Computed values

Within PW91, a (110) film of ScAg (about 12 Å thick, with Mg for the outermost Sc) is found to have a density of states within about 0.2 eV of the Fermi level of 0.769 states/eV per atom.